Within DD-PBE0 on HSE06 geometries, a substitutional Ti impurity at the Si site in beta-Si₃N₄ (Q = -1, S = 1/2, point group ~Cs) is found to have a net unpaired spin on all nitrogen atoms combined of 0.10 electrons, a net unpaired spin on all silicon atoms combined of 0.06 electrons and a net unpaired spin on all titanium atoms combined of 0.84 electrons.